Computed values

* LiMn$_{2}$(PO$_{4}$)$_{2}$·2H$_{2}$O [P1, No. 1]: r²SCAN+U net moment 0.00 μB per atom
* FeTi$_{3}$B$_{7}$ [Cmcm, No. 63]: r²SCAN electrons per atom (filled shells, Ti 3d) 2.8, band centre from the Fermi level (filled shells, Ti 3d) -2.92 eV, electrons per atom (filled shells, Fe 3d) 6.8, band centre from the Fermi level (filled shells, Fe 3d) -2.62 eV, electrons per atom (filled shells, B 2p) 2.6, band centre from the Fermi level (filled shells, B 2p) -5.30 eV
* AlAuTi$_{4}$C$_{2}$ [P$\bar{6}$m2, No. 187]: r²SCAN electrons per atom (filled shells, C 2p) 3.4, band centre from the Fermi level (filled shells, C 2p) -3.43 eV
* C$_{2}$H$_{3}$ClCu$_{2}$N$_{4}$S [C2/c, No. 15]: r²SCAN+rVV10 field gradient Vzz (S) -22.0 ×10²¹ V/m², field gradient's asymmetry (S) 0.79, quadrupole coupling size (S) 36.9 MHz, highest NQR line (S) 20.3 MHz, field gradient Vzz (Cl) 3.83 ×10²¹ V/m², field gradient's asymmetry (Cl) 0.22
* MoCs$_{3}$F$_{6}$ [Fm$\bar{3}$m, No. 225]: r²SCAN+U electron density of states mass 0.29 m_e, effective density of conduction states at 300 K 4e+18 per cm³, distance to the next conduction band of its spin 0.93 eV, distance to the conduction bottom of the other spin 0.13 eV, hole mass 37 m_e, hole density of states mass 33 m_e
* Ga$_{4}$PdIr$_{2}$Sr [R$\bar{3}$m, No. 166], 193Ir Mössbauer spectrum: r²SCAN isomer shift against Ir metal (Ir) 0.02 mm/s
* NH4TiOF3 [Pma2]: r²SCAN+rVV10 gap slope with pressure 15.5 meV/GPa, calculated gap slope with log volume -0.86 eV, calculated least direct gap slope with log volume -0.91 eV, hydrostatic bulk modulus 55.4 GPa
* RbSbTeO$_{6}$ [P312, No. 149]: r²SCAN bulk over shear modulus 2.05, longitudinal sound speed 4.48 km/s, transverse sound speed 2.43 km/s, mean sound speed 2.72 km/s, Debye temperature 315 K, minimum lattice thermal conductivity 0.79 W/(m K)
* ordered LaPt$_{2}$In$_{0.5}$Al$_{1.5}$ [P$\bar{4}$m2, No. 115]: r²SCAN shear modulus 15.3 GPa, Young's modulus 44.2 GPa, Poisson ratio 0.44, density 10.3 g/cm³, hydrostatic bulk modulus 119 GPa, universal anisotropy index 8.4
* Rb2Ce2CdSe6 [C2/m]: r²SCAN+rVV10 mean Bader charge (Rb) 0.81 e, mean Bader charge (Ce) 1.86 e, mean Bader charge (Cd) 0.91 e, mean Bader charge (Se) -1.04 e
* calcium iridate [R$\bar{3}$, No. 148]: r²SCAN largest spin moment within a sphere 0.45 μB
* RbKNaBP2 [C2/m]: r²SCAN+rVV10 quadrupole coupling size (K) 0.932 MHz, highest NQR line (K) 0.501 MHz, field gradient Vzz (Na) 0.61 ×10²¹ V/m², field gradient's asymmetry (Na) 0.56, quadrupole coupling size (Na) 1.53 MHz, highest NQR line (Na) 0.807 MHz
* RaAl2Br8 [P2/c]: r²SCAN+rVV10 field gradient Vzz (Ra) -10.9 ×10²¹ V/m², field gradient's asymmetry (Ra) 0.85, field gradient Vzz (Al) 0.32 ×10²¹ V/m², field gradient's asymmetry (Al) 0.95, quadrupole coupling size (Al) 1.15 MHz, highest NQR line (Al) 0.306 MHz
* Mg$_{23}$Ce$_{6}$Ge [Fm$\bar{3}$m, No. 225]: r²SCAN bulk modulus 39 GPa
* C$_{13}$H$_{12}$N$_{4}$O$_{9}$S [P$\bar{1}$, No. 2]: r²SCAN+rVV10 nearest neighbours (O–S) 1.44 Å
* Mg2Zn [P-62m]: r²SCAN interband ε2 (0.5 eV) 133, interband ε2 (0.75 eV) 78, interband ε2 (1 eV) 58, interband ε2 (1.25 eV) 69, interband ε2 (1.5 eV) 63, interband ε2 (2 eV) 20
* LaNiRh [Imma]: r²SCAN width of hyperbolic range 0.00 eV, mean interband ε2 from 800 to 2500 nm 41
* Ac3Os2O10 [C2/m]: r²SCAN mean Bader basin volume (Ac) 20.6 Å³, mean Bader basin volume (Os) 10.0 Å³, mean Bader basin volume (O) 12.9 Å³
* Au$_{2}$RhCa$_{8}$ [C2/m, No. 12]: r²SCAN plasma frequency 2.89 eV, rms Fermi velocity 3.25 ×10⁵ m/s, resistivity times mean free path 21.2 ×10⁻¹⁶ Ω m², lowest plasma frequency 2.58 eV, highest plasma frequency 3.04 eV, resistivity times mean free path along best axis 19.5 ×10⁻¹⁶ Ω m²
* Mg16MnAl12 [Cm]: r²SCAN net moment 0.00 μB per atom
* MnBa$_{2}$SbSe$_{5}$ [Cmc2$_{1}$, No. 36]: r²SCAN+rVV10 site moments (Mn) 3.89 μB
* Au$_{2}$Ba$_{8}$Ge [Cm, No. 8]: r²SCAN log moment slope with log volume 0.61, hydrostatic bulk modulus 10.7 GPa
* Rb3LiTl2F9 [P-3m1]: r²SCAN daylight through a 10 nm film 95 %, width of hyperbolic range 0.78 eV, mean interband ε2 from 800 to 2500 nm 0.95
* Na2MnSnS4 [C2]: r²SCAN+rVV10 shifted to the HSE06 gap refractive index at long wavelengths 2.21, electronic permittivity 4.90, refractive index at 589 nm 2.35, birefringence at long wavelengths 0.154, birefringence at 589 nm 0.153, onset of direct absorption at 1 per μm 2.55 eV
* Na4ScPu3S8 [R-3m]: r²SCAN nearest neighbours (Sc–S) 2.65 Å, nearest neighbours (Pu–S) 2.78 Å, nearest neighbours (Na–S) 2.90 Å
* RbAsSeO$_{6}$ [P312, No. 149]: r²SCAN nearest neighbours (Se–O) 1.81 Å, nearest neighbours (As–O) 1.84 Å, nearest neighbours (Rb–O) 2.86 Å
* Sn$_{2}$Sc$_{4}$N [I4/mmm, No. 139]: r²SCAN (remark: metallic, and in good metals electrons carry most of the heat) bulk over shear modulus 1.88, longitudinal sound speed 5.51 km/s, transverse sound speed 3.07 km/s, mean sound speed 3.42 km/s, Debye temperature 372 K, minimum lattice thermal conductivity 0.87 W/(m K)
* FeTc2O8 [C2/m]: HSE calculated band gap 0.64 eV
* Ti2PdCu [P4/mmm]: r²SCAN bulk modulus 146 GPa
* Sn$_{2}$Ta [I4/mcm, No. 140]: r²SCAN mean interband ε2 from 800 to 2500 nm 28
* TiNi2Pd3 [Cmmm]: r²SCAN states at the Fermi level 0.79 per eV per atom
* thulium sesquitelluride [Fddd, No. 70]: r²SCAN+rVV10 energy of formation -1.64 eV per atom